First-principles data

Formula	Case	Functional	Remark	Result
Zn at the coincidence boundary between Ru (0001) and WC-prototype TaN (0001) terminated by Ta	substitutional at the most loosely packed Ru site, 1.01 nm² per solute, 16:13 supercell matching, rotation 13.9°, in-plane strain in TaN of 2.2% and 2.2%	r2SCAN	not checked against measurements; an idealized interface, with no sites tried inside the TaN	segregation energy from a substitutional site in bulk Ru (negative if bound) -0.42 eV
Ar segregated at the Σ7 (21-30)[0001] symmetric tilt grain boundary in hcp Ru	areal solute density 1/0.61 nm⁻²	r2SCAN	this method missed its lab check	segregation energy from a substitutional site in bulk Ru (negative if bound) (most stable site) -3.22 eV